crystal; space group; case; functional; remark; result
Ge-Ge bond-breaking attack of OH⁻(aq) on the GeH(GeH₃)F-GeH₃ cluster model of germanium; -; 3 further explicit waters, etchant at 1 mol/L, associative path; r2SCAN-D4/SMD//B3LYP-D4; this method missed its lab check; "G_rel of the reactant complex (RC) at 25 °C, with the infinitely separated reactants set to zero 22.4 kJ mol⁻¹; Gibbs free energy at 25 °C of adduct intermediate Int1 referenced to the infinitely separated reactants -2.3 kJ mol⁻¹; Gibbs free energy of the second intermediate (bond cleaved, new group on the central atom) relative to the separated reactants at 25 °C 55.9 kJ mol⁻¹; G_rel of the 3rd TS (H transfer, T = 25 °C, zero at separated reactants) 67.1 kJ mol⁻¹; Gibbs energy ΔG of the post-reactive complex relative to the reactants at infinite separation (25 °C) -8.9 kJ mol⁻¹"
CH3CH(CH3)OH adsorbed on N/Ti-terminated TiN(100); -; -; r2SCAN+rVV10//rev-vdW-DF2; the same calculation in rev-vdW-DF2 missed its lab check on binding energies; "adsorption Gibbs free energy ΔG_ads(T, p) at T = 200 °C and p = 10 Pa, harmonic approximation 0.32 eV; adsorption Gibbs free energy ΔG_ads(T, p) at T = 300 °C and p = 10 Pa, harmonic approximation 0.57 eV; adsorption Gibbs free energy ΔG_ads(T, p) at T = 400 °C and p = 10 Pa, harmonic approximation 0.81 eV"
monoclinic gallia; -; N at an interstitial site, net spin 2 μB at charge +1 and 1 μB at charge 0, in a metastable form at charge +1; HSE06; such values missed their lab check; "Franck–Condon relaxation energy in charge state +1 after a vertical transition from charge state 0 1.34 eV; Huang–Rhys S of the final charge state +1 after a vertical transition at the geometry of charge state 0 34; effective vibrational energy ħΩ of the charge +1 state along the +1/0 configuration coordinate 34 meV; Franck–Condon relaxation energy in charge state 0 after a vertical transition from charge state +1 1.52 eV; Huang–Rhys S of the final charge state 0 after a vertical transition at the geometry of charge state +1 33; effective vibrational energy ħΩ of the charge 0 state along the +1/0 configuration coordinate 42 meV"
sapphire (aluminium oxide); -; Al vacancy defect, charge +1, spin 1, about C1 symmetry, nucleus: Al with 6 O at 1.84 to 1.96 Å, 1.91 Å from the atom with the most spin; DD-PBE0 on HSE06 geometries; the state is in doubt; "²⁷Al C_Q 6.46 MHz; integrated spin magnetization in the atom's Voronoi volume -0.006 electrons"
sublimation Zn4(dmae)4(Me)4(s) → Zn4(dmae)4(Me)4(g); -; molecular crystal, space group P42/n, 2 formula units per primitive cell; rev-vdW-DF2; "this method missed its lab check on differences between like compounds; probably too high, as the crystal has no thermal expansion or disorder"; solid-to-vapor entropy change at 1 bar and 298 K 240 J/(mol K)
amorphous ternary oxide containing gallium and zinc in a mole ratio of 1 to 1; -; Ga atom (bonded to 4 O at 1.82 to 1.91 Å), defect-free, quenched sample 2; LAK on r2SCAN geometries; "such values missed their lab check; a learned potential made the glass"; ⁷¹Ga NMR quadrupolar coupling parameter C_Q -16.8 MHz
transition state in the aqueous oxidation of the Si-H bond of Si(GeH3)(SiH3)2-H (a cluster model of SiGe) by peracetic acid; -; "3 further explicit waters, etchant at 1 mol/L, one-step oxidation; at this point: Si-O forms, H-O forms, Si-H breaks, O-O breaks and 2 H transfers"; B3LYP-D4/C-PCM; -; "internuclear distance of the scissile Si–H bond to the leaving group 1.597 Å; imaginary frequency magnitude 781 cm^-1; bond-forming Si–O distance 2.907 Å; entering group–reaction centre–leaving group angle 9 °"
Au4 Lu1; I4/m; r2SCAN structure; r2SCAN with spin–orbit coupling + Boltzmann transport with a constant relaxation time; the same calculation in r2SCAN missed its lab check on Hall coefficients for a constant mean free path; "normal Hall coefficient at 295 K (low field along a, negative for n-type conduction) 1.67 ×10⁻¹⁰ m³/C; low-field ordinary Hall coefficient R_H at 295 K for B ∥ c -1.32 ×10⁻¹⁰ m³/C; direction-averaged ordinary low-field Hall coefficient R_H at 295 K (negative for electrons) 0.675 ×10⁻¹⁰ m³/C"
ZnO (P63mc) with Hf on 6.25% of the Zn sites (2.6×10²¹ cm⁻³); -; periodic array of neutral dopants, at the undoped r2SCAN lattice, no spin-orbit coupling; HSE06 on r2SCAN geometries; not checked against measurements; "host-core-aligned shift of the valence band maximum (VBM) with doping 0.004 eV; VBM spectral weight 69 %; Hf character of the VBM 0.1 %; conduction-band shift ΔE_c relative to the undoped crystal, aligned at the host cores -0.567 eV; remaining spectral weight at the bottom of the conduction band 97 %; percentage contribution of hafnium to the conduction band minimum (CBM) 3.4 %"
B3 Nb2; Cmcm; r2SCAN structure, axes c < a < b; HSE06; -; "a-axis ρ₀λ figure of merit in the constant-mean-free-path approximation 10.8 ×10⁻¹⁶ Ω m²; resistivity–mean free path product for transport along b, constant-λ approximation 14.9 ×10⁻¹⁶ Ω m²; (ρ₀λ)_c, constant mean free path 8.72 ×10⁻¹⁶ Ω m²; ρλ (constant λ, from direction-averaged σ) 10.9 ×10⁻¹⁶ Ω m²"
Au4 Sc1; I4/m; -; r²SCAN; -; "a 6.608 Å; cell length c 4.056 Å"
reaction CH₃F(g) + e⁻ → CH₃⁺(g) + F(g) + 2e⁻; -; -; r2SCAN-D4//ωB97X-D3(BJ); -; E_th (thermochemical, 0 K) 14.67 eV
gaseous SiH3(OCH2CF3); -; name: (2,2,2-trifluoroethoxy)silane; ωB97X-D3(BJ); -; "distance from the silicon centre to a ligand hydrogen atom 1.480 Å; d(Si–O) 1.658 Å; H-Si-H bond angle (min.) 110 °; widest angle at silicon between two Si–H bonds 111 °; min ∠H-Si-O 106 °; ∠(H–Si–O)_max 112 °"
gaseous CCl; -; name: chloromethylidyne radical; ωB97M-V//ωB97X-D3(BJ); -; "energy change on structural relaxation of the cation after vertical ionization -0.25 eV; energy change of the anion on relaxation from the neutral geometry -0.28 eV"
gaseous V(O)H⁺; -; doublet, cation of: hydridooxovanadium; ωB97X-D3(BJ); -; ZPVE 0.239 eV
W (tungsten); Pm3̄n; O–vacancy complex, the lowest of the inequivalent W sites, vacancies in equilibrium, under 1 bar of O2, if no compound forms; r2SCAN+rVV10 on rescaled r2SCAN geometries; not checked against measurements; "log₁₀ c_eq (dissolved O atoms per host atom, T = 100 °C) -26.9; log₁₀ c_eq (dissolved O atoms per host atom, T = 400 °C) -16.7; log₁₀ c_eq (dissolved O atoms per host atom, T = 800 °C) -11.9"
polar o-ZrO₂ with 3.12% of the cations replaced by Zn and 1.56% of the O sites left vacant as compensation; -; stress-free, one quasi-random Zr31ZnO63 cell, uniform polarization reversal with oxygen crossing the cation planes, through Pbcm; r²SCAN; "the same calculation in r2SCAN+rVV10 missed its lab check; real films switch at far lower fields"; "theoretical intrinsic coercivity from the steepest slope of the polarization-reversal path, forward 14.2 MV/cm; homogeneous-switching coercive field from the path's steepest slope, backward 14.2 MV/cm"
rs-MgO (16-f.u. supercell, 4 Mg replaced with Be); -; lowest arrangement found, stress-free; LDA; not checked against measurements; energy ΔE relative to a phase-separated mixture of 0.75 MgO (B1) and 0.25 BeO (B4) 258.6 meV per formula unit
a free-standing (100) film of 6 cation layers cut from non-polar orthorhombic (Pbcn) HfO2; -; indexed on a 4.9 × 5.7 × 5.2 Å cell, with 1 HF taken up on each face per 30 Å² cell; one-shot HSE06 on r2SCAN+rVV10 orbitals and geometries; not checked against measurements; "E_surf (mean of both faces, relative to the crystal and free HF at 0 K) 0.61 J/m2; relative energy (references: bulk monoclinic P21/c and free HF, 0 K) 252.6 meV per cation; energy of the uncleaved crystal above the bulk monoclinic phase (space group P21/c) 65.4 meV per cation; [E(slab + n HF) − E(bare slab) − n E(HF)]/n -2.490 eV"
amorphous ternary oxide containing indium and gallium in a mole ratio of 3 to 1; -; O atom (bonded to 3 In at 2.03 to 2.10 Å), defect-free, quenched sample 1; r²SCAN; "such values missed their lab check; a learned potential made the glass"; "¹⁷O C_Q 3.48 MHz; asymmetry η_Q of the quadrupole coupling tensor 0.62"
formation of Co(CO)₂(NO)* and CO* from Co(CO)₃(NO)* on the Si-terminated (111) face of CoSi₂ precoated with silicon at 16.1 at./nm²; -; 1.12 nm² cell; harmonic transition-state theory on RPBE//rev-vdW-DF2; -; "log10 k_b (s⁻¹ per site, unit coverages) at 300 °C 6.7; common logarithm of the reaction probability per molecule striking the surface from the gas at 300 °C -19.5"
HfO₂:Ti (12.5 cat%) in the monoclinic P21/c phase; -; clamped to the polar phase's (111) plane at 0% biaxial strain, in its own lowest orientation, one quasi-random Hf28Ti4O64 cell; r²SCAN; "not checked against measurements; the monoclinic phase is strongly distorted"; "shortest pseudocubic lattice parameter 5.026 Å; pseudocubic lattice parameter b_pc, with a_pc ≤ b_pc ≤ c_pc 5.137 Å; longest pseudocubic lattice parameter 5.388 Å"
GaAs (gallium(III) arsenide); -; P substituting for Ga, in its lowest form at each charge; r²SCAN; -; diagonal component of the isotropic elastic dipole tensor, P_11 = P_22 = P_33 (charge state +1, E_F at VBM, positive for lattice expansion) 1.6 eV
atomic H adsorbed on Ge(100)-(2×1), with one H on each dimer atom; -; coverage 0.78 per nm²; r2SCAN+rVV10; "at best metastable, as a reacted form is lower in r2SCAN+rVV10; a bond of the surface opens"; "net Bader charge of the adsorbate -0.32 e; vacuum-level change caused by the adsorbate 0.02 eV; absolute value of the Hirshfeld magnetic moment on the adsorbate 0.01 μB"
amorphous In-Zn oxide (In:Zn = 1:5); -; "O atom (bonded to 1 In and 3 Zn; 2.33 Å from the defect) at interstitial H (charge -1; as H on metal; nearest metals Zn at 1.6 Å, Zn at 1.7 Å, Zn at 2.7 Å, Zn at 2.8 Å and In at 2.8 Å)"; HSE06 on r2SCAN geometries; "such values missed their lab check; a learned potential made the glass; usually not the lowest form at this charge"; ¹⁷O C_Q -2.88 MHz
an adlayer of atomic Br on Si-terminated tetragonal MoSi2(112); -; 1.24 nm² cell; rev-vdW-DF2; not checked against measurements; "average formation energy per adsorbate with respect to Br₂ gas, 0.8 adsorbates/nm² -2.01 eV; average formation energy per adsorbate with respect to Br₂ gas, 3.2 adsorbates/nm² -1.92 eV; average formation energy per adsorbate with respect to Br₂ gas, 4.8 adsorbates/nm² -1.86 eV"
Al₃Sc (scandium trialuminide); Pm3̄m; Co substituting for Al at the (111) coherent twin boundary; r²SCAN; -; "μ(Co) at the nearest site to the fault plane 1.41 μB; magnetic moment of Co far from the fault 1.53 μB"
reaction of NH₃ with SiF₃–OSiH₃ (model compound for SiO₂) that cleaves the Si–O linkage in aqueous solution; -; 3 further explicit waters, etchant at 1 mol/L, associative path; DLPNO-CCSD(T)/CBS//B3LYP-D4 plus ωB97M-V/SMD solvation; "this method missed its lab check; no saddle was found, so a constrained structure stands in for it"; ΔG‡(TS1) vs. separated reactants (Si–O formation, 25 °C) 36.1 kJ mol⁻¹
amorphous ternary oxide containing indium and gallium in a mole ratio of 2 to 1; -; "Ga atom (bonded to 5 O; 3.97 Å from the defect) at interstitial H (charge -1; as a hydroxyl; nearest metals Ga at 2.4 Å, In at 2.6 Å, In at 2.6 Å, Ga at 2.8 Å and In at 2.9 Å)"; r²SCAN; "such values missed their lab check; a learned potential made the glass; metals trap two of the electrons, and in HSE06 such forms are almost never as stable as charge +1"; "⁷¹Ga NMR quadrupolar coupling parameter C_Q -5.0 MHz; asymmetry η_Q of the quadrupole coupling tensor 0.33"
InGaZnO₄ in a low-density amorphous state at 5.24 g/cm³; -; "O atom (neighbours Zn at 2.04 Å (which has 4 O), Zn at 2.09 Å (4 O), Zn at 2.09 Å (4 O), In at 2.18 Å (5 O); 2.44 Å from the defect) at interstitial H (charge 0; as H on metal; nearest metals Zn at 1.7 Å, In at 2.2 Å, Zn at 2.5 Å, Ga at 2.8 Å and In at 3.1 Å)"; LAK on r2SCAN geometries; "a learned potential made the glass; the structure isn't a minimum in HSE06; this form is never the stable one in HSE06"; "isotropic ¹⁷O hyperfine constant a_iso -45.7 MHz; ¹⁷O hyperfine tensor eigenvalue closest to zero -21.5 MHz; ¹⁷O hyperfine principal value (intermediate in magnitude) -21.8 MHz; ¹⁷O hyperfine tensor eigenvalue of greatest magnitude -93.8 MHz"
In11 La5 Ni6; Cmmm; r2SCAN structure, axes c < a < b; r2SCAN with spin–orbit coupling; -; "a-axis ρ₀λ figure of merit in the constant-mean-free-path approximation 78.7 ×10⁻¹⁶ Ω m²; resistivity–mean free path product for transport along b, constant-λ approximation 85.4 ×10⁻¹⁶ Ω m²; (ρ₀λ)_c, constant mean free path 22.5 ×10⁻¹⁶ Ω m²; ρλ (constant λ, from direction-averaged σ) 43.6 ×10⁻¹⁶ Ω m²"
SiHOCH₃(a) → CH₃O(a) + SiH(a) at the Si-terminated TaSi₂(101̄2) surface; -; -; harmonic transition-state theory on rev-vdW-DF2; this method missed its lab check on barriers; log10 k_b (s⁻¹ per site, unit coverages) at 300 °C 8.5